formula & space group & system & functional & calculated bandgap [eV] \\
\hline
cotunnite-type CaH2(0 1 0) slab & - & 8.9 Å thick film & DFT-PBEsol & 3.1 \\
In2SeS & Pmn21 & - & DFT-HSE06 & 1.4 \\
β-quartz BeF2 & - & - & HSE06@PBE & 10.4 \\
Ga2InN6Sc2Y & C2, no. 5 & - & DFT-PBEsol & 1.7 \\